DFT results

When an ultrathin sheet of AsPSe10Ti2Tl2 in Cm (1 monolayer) is calculated with HSE06, the electron affinity χ is 4.4 eV.

We ran r2SCAN on the (11-20) AgAsBa surface in P6_3/mmc (9.1 Å thick film) and found that its electron affinity χ is 2.7 eV.

When the (010) Cl5K3Na2 surface in Immm (12.1 Å thick film) is calculated with LDA, the electron affinity χ is 1.7 eV.

We ran PBEsol on the (11-20) AlAs4Ga3 surface in P3m1 (10.0 Å thick film) and found that its electron affinity χ is 4.0 eV.

When the (11-20) surface of LiAlS2 (lithium aluminum disulfide) in P3m1 (5.6 Å thick film) is calculated with PBEsol+D3, the electron affinity χ is 3.3 eV.

We ran rev-vdW-DF2 on the (100) GeSi surface in Iba2 (H-terminated 6.8 Å slab) and found that its electron affinity χ is 3.8 eV.

When the (11-20) surface of ScInO3 in R3c (5.4 Å film) is calculated with vdW-DF-cx, the electron affinity χ is 3.6 eV.

We ran HSE06 on an ultrathin sheet of GaIn3Se4 in Pm (2 layers thick) (remark: doubtful) and found that its electron affinity χ is 4.1 eV.